Computed values

Q: What does PBE+D3 give for ZnAl(11-20) (space group No. 166) (8.6 Å thick) (remark: doubtful: it includes the strain energy of another functional's geometry)?
A: The E_surf is 1.1 J/m².

Q: What does r2SCAN+D3(BJ)-ATM give for CdH2(111) (space group No. 225) (8.8 Å thick)?
A: The E_surf is 0.1 J/m².

Task: estimate the DFT (LDA) result for the (001) surface of ZrOS (space group P213) (8.6 Å film) (remark: doubtful: it includes the strain energy of another functional's geometry).
Answer: E_surf 1.6 J/m²

Q: What does rSCAN give for LaSiGeTaO8(100) (space group No. 119) (10.4 Å thick) (remark: doubtful: it includes the strain energy of another functional's geometry)?
A: The E_surf is 0.7 J/m².

Q: What does PET-MAD-S 1.6 (machine-learned potential) give for the (001) surface of ε-Bi2O3 (space group Pccn) (11.2 Å film)?
A: The E_surf is 1.0 J/m².

Q: What does DFT (PBE) give for K2PdCl6(111) (space group No. 225) (11.5 Å thick)?
A: The E_surf is 0.1 J/m².

Q: What does PET-OMat-S (machine-learned potential) give for TaNbC2(11-20) (space group No. 166) (6.3 Å thick)?
A: The E_surf is 2.8 J/m².

Experiment gives Pd (fcc, Fm-3m) a mean surface energy of 2.1 J/m².
Q: What does DFT (PBEsol) give for hcp Pd(10-10) (space group No. 194) (9.4 Å thick)?
A: The E_surf is 1.6 J/m².

Task: estimate the MACE-MPA-0 (machine-learned potential) result for Cd2MnS3(010) (space group No. 44) (6.0 Å thick).
Answer: E_surf 0.4 J/m²

Task: estimate the DFT (r2SCAN) result for W2MoGe2Si4(010) (space group No. 44) (19.6 Å thick) (remark: doubtful: it includes the strain energy of another functional's geometry).
Answer: E_surf 2.4 J/m²

Task: estimate the r2SCAN+rVV10 result for VWCN(11-20) (space group No. 160) (9.0 Å thick) (remark: doubtful: it includes the strain energy of another functional's geometry).
Answer: E_surf 2.6 J/m²

Q: What does DFT (r2SCAN) give for MgHg2Te3(100) (space group No. 119) (9.2 Å thick)?
A: The E_surf is 0.2 J/m².

Q: What does PBE+D3(BJ) give for the (100) surface of BiSbSe3 (space group Pnma) (11.6 Å film) (remark: doubtful: it includes the strain energy of another functional's geometry)?
A: The E_surf is 0.3 J/m².

Q: What does MACE-MPA-0 (machine-learned potential) give for PdSe(10-10) (space group No. 194) (9.9 Å thick)?
A: The E_surf is 0.4 J/m².

Q: What does MACE-MPA-0 (machine-learned potential) give for Ni2GeSi(010) (space group No. 26) (11.2 Å thick)?
A: The E_surf is 1.9 J/m².

Q: What does DFT (PBEsol) give for Si2CGe(100) (space group No. 31) (10.1 Å thick)?
A: The E_surf is 1.1 J/m².

Q: What does DFT (PBEsol) give for ZrGe(10-10) (space group No. 194) (9.9 Å thick) (remark: doubtful: it includes the strain energy of another functional's geometry)?
A: The E_surf is 1.3 J/m².

Task: estimate the PET-MAD-S 1.6 (machine-learned potential) result for NbWO4(010) (space group No. 65) (10.5 Å thick).
Answer: E_surf 1.5 J/m²

Q: What does DFT (PBE) give for the (100) surface of LiFeP (space group P4/nmm) (7.3 Å film) (remark: doubtful)?
A: The E_surf is 1.7 J/m².

Task: estimate the DFT (PBEsol) result for the (11-20) surface of delafossite CuRhO2 (space group R-3m) (9.2 Å film).
Answer: E_surf 1.4 J/m²

Q: What does DFT (r2SCAN) give for the (110) surface of ScAlN2 (space group P4/mmm) (10.7 Å film) (remark: doubtful: it includes the strain energy of another functional's geometry)?
A: The E_surf is 1.1 J/m².

Task: estimate the DFT (PBEsol) result for the (100) surface of AlNbO4 (space group Cmmm) (9.5 Å film) (remark: doubtful: it includes the strain energy of another functional's geometry).
Answer: E_surf 2.4 J/m²

Q: What does EAM (force field) give for the (11-20) surface of L11 PtPd (space group R-3m) (7.0 Å film)?
A: The E_surf is 2.2 J/m².

Task: estimate the DFT (PBE) result for PdNiSi2(100) (space group No. 31) (5.1 Å thick) (remark: doubtful: it includes the strain energy of another functional's geometry).
Answer: E_surf 1.5 J/m²